DFT results

| crystal | symmetry | case | theory | longitudinal modulus, as AMSET was given it [GPa] |
|---|---|---|---|---|
| Ga4GeSb2Se | I-42m, No. 121 | temperature: 300, carriers: holes, doping: 19 | strained cells' stresses (r2SCAN+rVV10) | 104 |
| ZnSbO2Cl | P21/m | - | strained cells' stresses (r2SCAN+rVV10) | 89 |
| ordered Sr0.5Ca0.5P | P-62m, No. 189 | - | strained cells' stresses (r2SCAN) | 96 |
| sulvanite-type copper tantalum selenide | P-43m, No. 215 | - | strained cells' stresses (r2SCAN+rVV10) | 76 |
| Cd5SeS4 | I-4 | temperature: 600, bands: hse06, carriers: holes, doping: 19 | strained cells' stresses (r2SCAN+rVV10) | 82 |
| Cs2MgSnTe4 | I-42m, No. 121 | - | strained cells' stresses (r2SCAN) | 29 |
| indium gallium zinc oxide | R3m, No. 160 | - | strained cells' stresses (r2SCAN) | 265 |
| ordered CuAlTe1.5Se0.5 | C2, No. 5 | - | strained cells' stresses (r2SCAN) | 97 |
| InSe2 | P21/c, No. 14 | - | strained cells' stresses (r2SCAN+rVV10) | 53 |
| NaPt2Se3 | P63mc, No. 186 | - | strained cells' stresses (r2SCAN+rVV10) | 68 |
| Cd2SnSiAs4 | I-4 | - | strained cells' stresses (r2SCAN+rVV10) | 103 |
| lithium nitrate | R-3c, No. 167 | - | strained cells' stresses (r2SCAN+rVV10) | 97 |